DFT results

1. the reaction Pt(CH3)2(CO)2(g) + 2 N2O(g) → Pt(s) + 4 CO(g) + 3 H2(g) + 2 N2(g): RPBE//rev-vdW-DF2 (remark: this method missed its lab check, putting depositions too far uphill) ZPE-uncorrected reaction energy (electronic energies only) -0.77 eV, thermodynamic driving force as ΔG of reaction at 200 °C, each gas at 1 bar -5.35 eV, thermodynamic driving force as ΔG of reaction at 300 °C, each gas at 1 bar -6.14 eV, thermodynamic driving force as ΔG of reaction at 400 °C, each gas at 1 bar -6.93 eV
2. reaction AlH2(hfac)* → AlH(hfac)* + H* on Al/Cu-terminated θ-CuAl2(101), hfac: hexafluoroacetylacetonate: RPBE//rev-vdW-DF2 (remark: this method puts whole depositions too far uphill) ΔrE for separately adsorbed species -0.40 eV
3. the aqueous cleavage of the Al-P bond of Al(OH)2(H2O)-PH2 (a cluster model of AlP) by HF, 3 further explicit waters, etchant at 1 mol/L, a path on which the metal first binds the new group: PBE0-D3(BJ)/SMD//B3LYP-D4 (remark: this method missed its lab check; includes the metal's uptake of water; the metal may hold too few waters) free energy of the pre-reaction complex with respect to the isolated reactants at 25 °C -24.4 kJ/mol, ΔG_TS1 vs. isolated reactants (Al–F bond making plus 3 H transfers, T = 25 °C) 17.2 kJ/mol, free-energy difference at 25 °C (first intermediate, with the bond intact and a non-water entering group attached to the metal, minus separated reactants) -55.5 kJ/mol, ΔG(separated reactants → TS2) at 25 °C (H transfer) -20.9 kJ/mol, relative Gibbs energy ΔG of INT2 (bond uncleaved, incoming non-water group bound to the metal, 25 °C, separated reactants as zero) -88.7 kJ/mol, ΔGPC relative to isolated reactants (T = 25 °C) -116.5 kJ/mol
4. amorphous indium-zinc oxide (1:3 In:Zn), Zn atom (bonded to 5 O; to 4 O without the defect; 3.35 Å from the defect) at interstitial H (charge +1; as a hydroxyl; nearest metals Zn at 2.4 Å, Zn at 2.5 Å, Zn at 2.7 Å, In at 2.8 Å and Zn at 3.0 Å): LAK on r²SCAN geometries (remark: such values missed their lab check; a learned potential made the glass) ⁶⁷Zn NMR quadrupolar coupling parameter C_Q -23.0 MHz
5. 2H-MoSe2 [P63/mmc], Cu on Mo's site: r²SCAN+rVV10 with HSE06 band edges (remark: a charge may not be stable; this method missed its lab check) most positive thermodynamically stable charge state 1 e
6. m-hafnium oxide, Al–S complex (AlHf–SO), charge +3, at a 3-fold site of O, C1 symmetry, local vibrational mode: the 2nd highest of 2, mainly a stretch of O-S: r²SCAN (remark: its lab check passed, but had no case like this; may lie within the host's longitudinal optical band) ω_harm 852 1/cm, harmonic frequency with ³⁴S substituted for the defect's ³²S 846 1/cm
7. wurtzite GaN [P63mc], As on N's site next to Li on Ga's site, charge +1, spin 1/2, about C1 symmetry, nucleus: As with 1 N at 2.01 Å, 1 Li at 2.32 Å and 2 Ga at 2.41 to 2.46 Å, part of the defect and with the most spin: HSE (remark: a lower, rearranged state exists; the isotropic part lacks core polarization; in a test radical the isotropic part was over 25% off the all-electron value) Fermi contact hyperfine constant of ⁷⁵As 294 MHz, b(⁷⁵As) (anisotropic hf term, A∥ = a + 2b) 162 MHz
8. cubic Y2O3 [Ia-3], Bi on Y's site, charge +1, spin 1/2, on the Y site with 6 O at a mean 2.28 Å, about S6 symmetry, nucleus: Y with 6 O at 2.24 to 2.33 Å, 4.03 Å from the atom with the most spin, mean of 6 alike: r²SCAN on HSE06 geometries (remark: this charge is never the stable one) Voronoi spin population of the atom 0.002 electrons
9. polar orthorhombic (Pca21) Hf0.5Zr0.5O2 with Ba on 3.12% of the cation sites and W on 3.12% of the cation sites, zero external stress, single Hf15Zr15BaWO64 SQS cell, concerted ferroelectric switching via tetragonal geometry: r²SCAN (remark: the same calculation in r2SCAN+rVV10 missed its lab check; the tetragonal structure is no minimum here, so the path may pass by others; real films switch at far lower fields) intrinsic coercive field for forward switching, from the steepest slope of the energy path 8.4 MV/cm, theoretical intrinsic coercivity from the steepest slope of the polarization-reversal path, backward 9.0 MV/cm
10. an O vacancy with added H near the interface of amorphous HfO2 on monolayer MoS2, 1.1 Å into the amorphous HfO2 from interface 1: HSE06+D3(BJ) (remark: one site in one model; its depth differs with its charge) net spin polarization N↑ − N↓ in charge state -3 0.00 μ_B, shortest bond distance from the H atom, to a neighbouring Mo, charge state -3 1.890 Å, IAO-based partial atomic charge on H at total charge -3 -0.15 e
11. otherwise hydrogen-terminated 4H-SiC(11-20) surface, reaction SiCl2(g) + CH3* → CH2(SiHCl2)* (insertion in a surface bond) at a surface Si atom, an adjacent carbon terminated by hydrogen, lateral cell area 1.07 nm²: HSE06-D3(BJ)//r²SCAN+rVV10 with a ωB97M-V cluster correction (remark: not checked against measurements) adsorption energy E_ads of the reactant (negative = exothermic) -0.70 eV, reaction energy ΔEr with respect to the isolated reactants -1.82 eV
12. amorphous indium-zinc oxide (1:2 In:Zn), Zn atom (neighbours O at 1.90, 1.91 and 1.93 Å; nearest metal Zn at 2.97 Å; 2.21 Å from the defect) at an O vacancy (charge +2; the missing O was bonded to 3 In and 1 Zn; nearest metals In at 2.2 Å, Zn at 2.2 Å, In at 2.5 Å, In at 2.5 Å and Zn at 3.2 Å): r²SCAN (remark: such values missed their lab check; a learned potential made the glass; includes a lasting rearrangement of the glass) ⁶⁷Zn NMR quadrupolar coupling parameter C_Q 48.5 MHz, electric field gradient asymmetry parameter 0.23
13. tetragonal barium titanate [P4mm], Ca atom occupying a Ba lattice site (CaBa): DD-RSH-CAM (remark: the perfect host is probably unstable at 0 K; the carriers may be the host's own; a charge may not be stable) (2+/0) charge transition level above the VBM 1.19 eV, (2+/0) charge transition level below the CBM 3.12 eV
14. amorphous 3:1:2 indium-gallium-zinc oxide, O atom (bonded to 1 In, 1 Ga and 1 Zn; 3.45 Å from the defect) at an O vacancy holding one H (charge -1; as H on metal; the missing O was bonded to 1 In and 2 Zn; nearest metals Zn at 1.8 Å, Zn at 2.0 Å, In at 2.1 Å, In at 3.3 Å and Ga at 3.4 Å): r²SCAN (remark: not checked against measurements; a learned potential made the glass; it may ionize in a larger cell; metals trap two of the electrons, and in HSE06 such forms are almost never as stable as charge +1; without the cell's charged background, about 0.2 eV higher per unit of positive charge; with the core hole its sign may differ) O 1s BE shift (initial state only) vs. mean O BE of the defect-free film -0.39 eV, initial-state ΔBE(O 1s) vs. the same atom without the defect -0.16 eV
15. gold interstitial in amorphous Si3N4, q = 0, ensemble mean over amorphous models, lowest-energy site in each: r²SCAN (remark: a learned potential made the glass; the guest binds to a flaw of the glass in some cells) Bader charge of Au -0.24 e, total magnetic moment 1 μ_B
16. dissociation of adsorbed CH3CH(CH3)OH into adsorbed CH3CH(CH2)OH and H on Rh(111) at an EtCp precoverage of 1.9 nm⁻², 1.57 nm² of surface per periodic cell: harmonic transition-state theory on r²SCAN+rVV10//rev-vdW-DF2 (remark: the same calculation in rev-vdW-DF2 missed its lab check on clean surfaces' barriers; the slab's lower magnetic state isn't used; may be too fast, as any rise to the separated fragments isn't counted) log10(k1/s⁻¹), forward step, T = 200 °C 6.0, log10(k1/s⁻¹), forward step, T = 300 °C 7.1, log10(k1/s⁻¹), forward step, T = 400 °C 7.9
17. AlH(CH3)2* → Al(CH3)2* + H* step on a NiAl(110) slab with Al/Ni termination and 1.2 iPr-amd per nm² already adsorbed, 1.64 nm² cell, iPr-amd: N,N'-diisopropylacetamidinate: harmonic transition-state theory on r²SCAN+rVV10//rev-vdW-DF2 (remark: the same calculation in rev-vdW-DF2 missed its lab check on clean surfaces' barriers) log10(k1/s⁻¹), forward step, T = 200 °C 12.8, log10(k1/s⁻¹), forward step, T = 300 °C 12.9, log10(k1/s⁻¹), forward step, T = 400 °C 12.9, log10 of the site-normalized backward rate constant in s⁻¹ at unit coverages, 300 °C 10.7, log10 of the reactive uptake coefficient at 300 °C, excluding site blocking by the layer 0.0
18. reaction Ru(cymene)(chd)* → Ru(cymene)* + chd* on Ru(10-11), chd: 1,3-cyclohexadiene, cymene: p-cymene: harmonic transition-state theory on RPBE//rev-vdW-DF2 (remark: the path may rise further; only an estimate, as no saddle converged) log10 of the site-normalized backward rate constant in s⁻¹ at unit coverages, 300 °C -22.1, log10 of the reaction probability per gas-surface collision at 300 °C -21.3
19. excess Rh atom dissolved in OSG (SiCOH) with 1 methyl : 3 Si, q = 0, ensemble mean over amorphous models, lowest-energy site in each: HSE06 on r²SCAN geometries (remark: not checked against measurements; the glass is a bond-switching model) solution energy relative to a free Rh atom -1.64 eV
20. transition state of the gas-phase oxidative addition MoHCp(CO)2 + Si2H6 → MoH(SiH3)2Cp(CO)2, reaction path with spin multiplicity 1: ωB97X-D3(BJ) absolute frequency of the imaginary mode 408 1/cm, Hirshfeld group charge Q of the atoms originating from the first reactant 0.06 e
21. gas-phase dissociative ionization e⁻ + LaCp2H → LaCpH⁺ + Cp + 2 e⁻: ωB97M-V//ωB97X-D3(BJ) (remark: not checked against measurements) reaction threshold energy from thermochemistry at 0 K 9.35 eV
22. A-lanthanum oxide, F–N complex (FO–NO), charge -1, spin 1/2, on the O site with 6 La at a mean 2.73 Å and the O site with 4 La at a mean 2.39 Å, about Cs symmetry, nucleus: O with 4 La at 2.32 to 2.46 Å, 2.46 Å from the atom with the most spin, mean of 2 alike: r²SCAN on HSE06 geometries (remark: this charge is never the stable one; the defect's images may have set the spin's place; in a test radical the isotropic part was over 25% off the all-electron value) ¹⁷O hyperfine coupling (Axx + Ayy + Azz)/3 -3.96 MHz, electron–nuclear dipolar coupling constant T for ¹⁷O (A∥ = A_iso + 2T) -3.41 MHz
23. bare AlN(10-10), band of the C-H stretch of CH3 bonded to N (the 6th highest in wavenumber of 6 such; one mode per cell) at the reacting site after the step Hf(NMe2)4 → Hf(NMe2)3* + NMe2*, cell covering 0.9 square nanometres: HSE06-D3(BJ) (remark: the product may have lower forms) harmonic vibrational wavenumber ν̃ 2639 1/cm
24. intermediate in the gas-phase exchange of ligands between Al(C2H5)F2 and Zn(C2H5)2 to give Al(C2H5)2F and Zn(C2H5)F, spin multiplicity 1, containing both the breaking and the forming bonds: r²SCAN-D4//ωB97X-D3(BJ) (remark: not checked against measurements) H_rel (298 K, separated reactants as zero) -81.9 kJ/mol